Calculated properties

TlCdBr2F (P21/m) / r2SCAN+rVV10 / E_vac − E_CBM (monolayer) 3.04 eV / layer thickness between outermost atomic planes 4.56 angstrom / centre-to-centre layer separation in the crystal 6.77 angstrom / closest interlayer contact distance 3.60 angstrom